First-principles data

Task: estimate the r2SCAN meta-GGA result for monoclinic Ba(BrO3)2 (space group C2/c).
Answer: density-of-states mass of conduction electrons 4.7 m_e, effective density of states at the conduction band edge at 300 K 2.6e+20 per cm³, energy separation to the next conduction band 0.21 eV, hole effective mass m_h* 6.8 m_e, effective hole mass for density of states calculations 12 m_e and effective density of states for holes at T = 300 K 1.1e+21 per cm³

Q: What does r²SCAN+U shifted to the HSE06 gap give for LaCrSnO6 (space group P-31c)?
A: The ordinary-ray index of refraction at a wavelength of 589 nm is 3.32 and the refractive index along the c axis at 589 nm is 3.05.

Q: What does r²SCAN+U give for monoclinic CdFe(SO4)2 (space group C2/m)?
A: The first-neighbor distance r(S–O) is 1.46 Å, the first-neighbor distance r(Fe–O) is 2.03 Å and the first-neighbor distance r(Cd–O) is 2.25 Å.

Q: What does r2SCAN meta-GGA give for tetragonal ScTiAl2 (space group P4/mmm)?
A: The mean Bader basin volume V_Bader of Sc is 11.9 Å³, the mean Bader basin volume V_Bader of Ti is 14.5 Å³ and the mean Bader basin volume V_Bader of Al is 22.5 Å³.

Task: estimate the r2SCAN meta-GGA result for orthorhombic CaAuGaAl (space group Cmc2_1).
Answer: single-crystal elastic constant C11 150 GPa, single-crystal elastic constant C12 51.0 GPa, single-crystal elastic constant C13 68.6 GPa, single-crystal elastic constant C22 136 GPa, single-crystal elastic constant C23 32.1 GPa and single-crystal elastic constant C33 119 GPa

Task: estimate the r²SCAN shifted to the HSE06 gap result for tetragonal BaMg2MnH8 (space group P4_2/mmc).
Answer: calculated absorption onset energy minus bandgap 0.65 eV, direct-transition absorption onset at α = 10 × 10⁴ cm⁻¹ 4.28 eV, direct absorption coefficient at 589 nm 0.00 per μm and photovoltaic efficiency limit of a 0.5 μm film from direct optical transitions 6.3 %

Task: estimate the r²SCAN+U result for cubic Li6CoF8 (space group Fm-3m).
Answer: density-of-states mass of conduction electrons 33 m_e, effective density of states at the conduction band edge at 300 K 4.8e+21 per cm³, gap to the next-higher conduction band in the same spin channel 1.37 eV, effective hole mass for density of states calculations 33 m_e, effective density of states for holes at T = 300 K 4.8e+21 per cm³ and spacing between the uppermost valence band and the next one of like spin 0.00 eV

Q: What does r2SCAN meta-GGA give for Ca(SCN)2 (space group C2/c)?
A: The effective hole mass along a direction 38° from the a axis is 0.77 m_e, the hole effective mass along the b axis is 1.3 m_e and the hole effective mass at 38° from the normal to the ab plane is 13 m_e.

Q: What does r²SCAN+U give for o-LiMnO2?
A: The n(Mn 3d) per atom summed over filled states is 5.0, the centre of gravity of the occupied Mn 3d states with respect to the top of the valence band is -3.69 eV, the n(O 2p) per atom summed over filled states is 5.2 and the centre of gravity of the occupied O 2p states with respect to the top of the valence band is -3.52 eV.

Q: What does r2SCAN meta-GGA give for orthorhombic Au4InSnBi2 (space group Imma)?
A: The n(Au 5d) per atom summed over filled states is 9.6, the occupied Au 5d band center relative to the Fermi level is -4.71 eV, the n(In 5s) per atom summed over filled states is 1.5, the occupied In 5s band center relative to the Fermi level is -5.23 eV, the n(In 5p) per atom summed over filled states is 2.0 and the occupied In 5p band center relative to the Fermi level is -3.51 eV.

Q: What does r2SCAN meta-GGA give for orthorhombic V6GaSi (space group Amm2)?
A: The single-crystal elastic constant C11 is 333 GPa, the single-crystal elastic constant C12 is 131 GPa, the single-crystal elastic constant C13 is 71.3 GPa, the single-crystal elastic constant C22 is 278 GPa, the single-crystal elastic constant C23 is 111 GPa and the single-crystal elastic constant C33 is 324 GPa.

Q: What does r2SCAN meta-GGA give for tetragonal ZrPd7Sn2 (space group I4/mmm)?
A: The first-neighbor distance r(Pd–Sn) is 2.68 Å, the nearest-neighbour Pd–Pd distance is 2.81 Å and the first-neighbor distance r(Zr–Pd) is 2.81 Å.

Q: What does r2SCAN meta-GGA give for tetragonal La2Cu2AsO2S (space group P4mm)?
A: The sulfur electric field gradient (V_zz) is -4.03 ×10²¹ V/m², the S quadrupolar asymmetry parameter η_Q is 0.00, the S quadrupolar coupling magnitude is 6.77 MHz and the highest NQR transition frequency for S is 3.38 MHz.

Task: estimate the r2SCAN meta-GGA result for the 193Ir Mössbauer spectrum of tetragonal Hf2IrAu (space group P4/mmm).
Answer: Ir isomer shift δ (vs. Ir metal) 1.52 mm/s

Q: What does r²SCAN with spin–orbit coupling give for triclinic C21H14O2Se (space group P1)?
A: The r²SCAN energy gap with spin-orbit interaction is 2.40 eV.

Q: What does r²SCAN+rVV10 give for triclinic KAg2NbBr8 (space group P-1)?
A: The niobium electric field gradient (V_zz) is 4.52 ×10²¹ V/m², the Nb quadrupolar asymmetry parameter η_Q is 0.22, the Nb quadrupolar coupling magnitude is 35.0 MHz and the highest NQR transition frequency for Nb is 5.81 MHz.